Computed values

## HfZrO4 [Cmmm]
DFT-LDA results
energy of formation: -3.81 eV per atom